Computed values

crystal & space group & case & theory & remark & highest phonon wavenumber at q = 0 (without LO–TO splitting) [1/cm] \\
\hline
Sb2S3 & C2/m & +3% biaxial strain in the (001) plane & r2SCAN+D3(BJ) & without LO-TO splitting & 339 \\